First-principles data

Ru vacancy (V_Ru) in amorphous Ru₅₀Ti₅₀, site average / r²SCAN (remark: not checked against measurements; a learned potential made the glass; sites were chosen for an easy hop of the host's atom) / barrier for a neighbouring Ru atom to hop in: 0.73 eV
Ru vacancy (V_Ru) in amorphous Ru₅₀Zr₅₀, site average / RPBE on r²SCAN geometries (remark: not checked against measurements; a learned potential made the glass; sites were chosen for an easy hop of the host's atom) / barrier for a neighbouring Ru atom to hop in: 0.95 eV